First-principles data

formula	space group	functional	lowest optical phonon at the zone centre (negative if imaginary) [cm⁻¹]
Pt7ZnSi2	I4/mmm	MACE-MPA-0 (machine-learned potential)	50.54
monoclinic Pd₅AuIn₆	P2/m, No. 10	PBEsol	23.67
TiBi2	Fddd	PBEsol	49.04
orthorhombic CaAuZn₃	Cmcm, No. 63	SevenNet-0 (machine-learned potential)	24.61
tetragonal Ca₄ZnO₅	I4, No. 79	rigid-ion Morse (force field)	108.1
monoclinic AgGeSeS₂	C2/m, No. 12	rVV10	24.98
CoPt2Ni	I4/mmm	PET-OMat-S (machine-learned potential)	98.66
Sc5SbTe4	I4/m	PBEsol	41.86